Calculated properties

reaction SiH4* → SiH3* + H* on Si-terminated CoSi2(111) precovered with 3.6 CO per nm², 1.12 nm² cell by harmonic transition-state theory on optB88-vdW//rev-vdW-DF2 (remark: the same calculation in rev-vdW-DF2 missed its lab check on clean surfaces' barriers) -> log10 k_fwd (s⁻¹) at 200 °C 4.2, log10 k_fwd (s⁻¹) at 300 °C 5.5, log10 k_fwd (s⁻¹) at 400 °C 6.4, base-10 logarithm of the per-site reverse rate constant in s⁻¹ at 300 °C and unit coverages 4.1, log10 of the probability of reaction per impinging gas molecule at 300 °C, provided the layer does not block it -5.7
bond-breaking step CCHCHCHC(C)CHC* → CCHC(C)CHCHCC* + hydrogen adatom on ruthenium (0001) with a preadsorbed CN density of 2.0 nm⁻², 1.02 nm² cell by harmonic transition-state theory on r²SCAN+rVV10//rev-vdW-DF2 (remark: the same calculation in rev-vdW-DF2 missed its lab check on clean surfaces' barriers) -> log10 k_fwd (s⁻¹) at 200 °C -1.1, log10 k_fwd (s⁻¹) at 300 °C 1.5, log10 k_fwd (s⁻¹) at 400 °C 3.3, base-10 logarithm of the per-site reverse rate constant in s⁻¹ at 300 °C and unit coverages 3.4
reaction CH3CH2CH2CH3* → CH3CH2CH2CH2* + H* on Si-terminated ZrSi2(021) (axes c < a < b) by harmonic transition-state theory on RPBE//rev-vdW-DF2 (remark: the barrier may be too low, as DFT didn't follow the whole path; the reactant is unbound in this method, so this means little) -> log10 k_fwd (s⁻¹) at 200 °C -4.5, log10 k_fwd (s⁻¹) at 300 °C -1.7, log10 k_fwd (s⁻¹) at 400 °C 0.2
the reaction Ti(C2H5)I3* + H* → TiI3* + C2H6* on Al-terminated Al3Ti(110) by harmonic transition-state theory on RPBE//rev-vdW-DF2 -> log10 of the forward rate constant in s⁻¹ at 200 °C, per site at unit coverages 6.4, log10 of the forward rate constant in s⁻¹ at 300 °C, per site at unit coverages 7.7, log10 of the forward rate constant in s⁻¹ at 400 °C, per site at unit coverages 8.6, base-10 logarithm of the per-site reverse rate constant in s⁻¹ at 300 °C and unit coverages -3.4